crystal & space group & theory & result \\
\hline
BiHfPZr & P6̄m2, no. 187 & DFT (r2SCAN) & N(E_F) 0.25 per eV per atom \\
EuGeO₆Ru & P312, no. 149 & r2SCAN shifted to the HSE06 gap & theoretical offset of the absorption onset above the band gap 0.00 eV; optical absorption edge at 10 μm⁻¹ (direct transitions only) 2.55 eV; direct contribution to the absorption coefficient at 589 nm 0.00 per μm; ideal PCE at 0.5 μm absorber thickness (direct transitions only) 11.7 % \\
Cu3As4O6F6 & I23 & r2SCAN+U & mean Cu spin magnetic moment including the spin polarization it induces 1 Bohr magnetons \\
NiCl2·2H2O & C2/m & r2SCAN+U+rVV10 & average volume per atom 12 Å^3/atom \\
Ni2Ga & P63/mmc & DFT (r2SCAN) & interband imaginary permittivity ε″ at 3 eV 8.4; interband imaginary permittivity ε″ at 5 eV 8.7 \\
Ir₅PtW₂ & Amm2, no. 38 & DFT (r2SCAN) & average volume per atom 15 Å^3/atom \\
CuSnP & P-6m2 & DFT (r2SCAN) & nearest-neighbour Cu–P distance 2.27 Å; nearest-neighbour Cu–Sn distance 3.10 Å \\
V5Mo2Ir & I4/mmm & DFT (r2SCAN) & average volume per atom 14 Å^3/atom \\
I₃TlZn & P1, no. 1 & r2SCAN+rVV10 & occupation n_6s per Tl atom 2.0; DOS-weighted average of E − E_VBM over occupied Tl 6s states -3.98 eV; occupation n_6p per Tl atom 0.9; occupation n_3d per Zn atom 10; DOS-weighted average of E − E_VBM over occupied Zn 3d states -6.25 eV; occupation n_5p per I atom 5.4 \\
BaBr₆CsNp & P3̄1c, no. 163 & r2SCAN+U & DOS-weighted average of E − E_VBM over occupied Np 5f states -0.29 eV; occupation n_4p per Br atom 5.6; DOS-weighted average of E − E_VBM over occupied Br 4p states -2.24 eV \\
CuO₁₄S₂Te₂Y₂ & P1̄, no. 2 & hybrid DFT (HSE06) & max. abs. magnetic moment per Cu atom (within atomic spheres) 0.76 Bohr magnetons \\
MgNi4CoO8 & P-1 & r2SCAN+U & B/G 1.76; longitudinal sound velocity v_L 7.18 km/s; shear wave velocity 4.08 km/s; average acoustic velocity 4.54 km/s; Debye temperature 628 K; κ_min 1.8 W m-1 K-1 \\